First-principles data

1. amorphous Ge42Sb20Te38: r2SCAN with HSE06's shift (remark: a learned potential made the glass) refractive index at 1550 nm 5.114
2. a-Se0.68Ge0.17Te0.15: r2SCAN with HSE06's shift (remark: a learned potential made the glass) refractive index at 1550 nm 2.798
3. a-Te0.37Se0.3As0.28Sb0.05: r2SCAN with HSE06's shift (remark: a learned potential made the glass) refractive index at 1550 nm 3.814
4. amorphous Sb23Te47Se30: r2SCAN with HSE06's shift (remark: a learned potential made the glass) refractive index at 1550 nm 4.523